- Sn4Ni3 (space group No. 12): r2SCAN meta-GGA ratio of the second-greatest to the greatest of the three principal plasma energies 0.88, share of sunlight that a flat surface absorbs 40 %, transmittance of daylight through a film 10 nm thick 22 %, plasmonic quality −ε1/ε2 at 633 nm 0.06, reflectance at 633 nm 57 %, contrast of the reflectance between polarisations at 633 nm 5 points
- BiY2O2 (space group No. 139): r2SCAN meta-GGA formation energy -2.9 eV per atom
- Zn2PtSc3 (space group No. 164): r2SCAN meta-GGA volume 18 Å³ per atom
- PdTeICl (space group No. 2), temperature: 300: HSE06+D3 lattice thermal conductivity in its best direction at 300 K by the Boltzmann equation in HSE06 3.69 W/(m K), mean lattice thermal conductivity with one isotope of each element at 300 K by the Boltzmann equation in HSE06 2.20 W/(m K), share of the heat-carrying phonons' scattering that is by four-phonon collisions at 300 K by the Boltzmann equation in HSE06 11.0 %, free path beyond which half of the heat is carried at 300 K by the Boltzmann equation in HSE06 16.7 nm, lattice thermal conductivity along a at 300 K by the Boltzmann equation in HSE06 2.07 W/(m K), lattice thermal conductivity along b at 300 K by the Boltzmann equation in HSE06 3.15 W/(m K)
- Ca2PbO4 (space group Pbam): DD-r²SCANH with spin-orbit coupling excess of the least direct gap over the band gap by DD-r2SCANH 0.30 eV
- BaSO4-type NaBH4: HSE06 hybrid DFT calculated band gap 7.8 eV
- CsPO2S (space group No. 2), element: S, hole: whole: r²SCAN, with a whole hole first inflection of the S K edge with a whole hole 2471.9 eV, first peak of the S K edge with a whole hole 2472.4 eV, cross-section at the first peak of the S K edge with a whole hole 0.195 Mb, tallest peak of the S K edge with a whole hole 2472.4 eV
- Pd3La2Si (space group No. 166), (10-11) slab: r2SCAN meta-GGA surface energy 1.0 J/m²
- MoTa4C4 (space group No. 87): r2SCAN meta-GGA density 13.46 g/cm³, energy above competing phases -10 meV/atom, cohesive energy 8.13 eV/atom, states at Fermi level 0.24 per eV per atom
- SrCaSi4 (space group P-3m1): r2SCAN meta-GGA density 2.96 g/cm³, energy above competing phases 16 meV/atom, cohesive energy 4.17 eV/atom, states at Fermi level 0.16 per eV per atom
- Mg4CuO5 (space group No. 139): r2SCAN meta-GGA least plasma energy over polarisations 0.08 eV, ratio of the second-greatest to the greatest of the three principal plasma energies 1, share of sunlight that a flat surface absorbs 71 %, transmittance of daylight through a film 10 nm thick 97 %, plasmonic quality −ε1/ε2 at 633 nm 0.00, reflectance at 633 nm 4 %
- ordered Sr0.8Ca0.2O (space group No. 12): r²SCAN0 magnetic moment 0.0 μB per atom